First-principles data

DFT-r2SCAN predicts that half-Heusler LiCdAs (F-43m) has a total magnetic moment per atom of 0.00 μ_B/atom. r2SCAN+rVV10 predicts that Nb2V2O7F5 (Cm) (remark: the magnetic order is undecided) has a total magnetic moment per atom of 0.06 μ_B/atom.